With one-shot HSE06 on r2SCAN+rVV10 orbitals and geometries, we obtain for a free-standing (100) film of 6 cation layers cut from polar orthorhombic (Pca21) HfO2 (polar axis c, with 1 H2O taken up on each face per 25 Å² cell) (remark: the same calculation in r2SCAN+rVV10 missed its lab check; the bare film is only metastable) an energy change from the bare film (per H2O taken up, negative if favorable) of -1.748 eV.

Calculations on a vacuum-separated ZrO<sub>2</sub> (011) slab containing 8 cation planes and constructed from the non-centrosymmetric orthorhombic structure (space group Pca2_1) (polar axis [001], positive face: F⁻ added, negative face: O → F, 1 each per 38 Å²) with r2SCAN+rVV10 (remark: not checked against measurements; the bare film is only metastable) yield an energy change from the bare film (per pair of charges put on the faces, taking up HF and giving off H2O, negative if favorable) of -3.853 eV and a change in ionisation energy from the bare film (from the bulk band edge, mean of both faces) of 1.32 eV.

Calculations on a vacuum-separated Hf<sub>0.5</sub>Zr<sub>0.5</sub>O<sub>2</sub> (001) slab containing 6 cation planes and constructed from the non-centrosymmetric orthorhombic structure (space group Pca2_1) (polar c axis, alternating Hf and Zr planes, 1 NH<sub>3</sub> adsorbed on each surface per 26 Å² cell, surfaces labeled by the as-cut polarization) with HSE06 on r2SCAN+rVV10 geometries (remark: not checked against measurements; the film left that phase as it relaxed, and what it became depends on the search; rough, as the bare film leaves this phase) yield an energy change from the bare film (per NH3 taken up, negative if favorable) of -0.816 eV.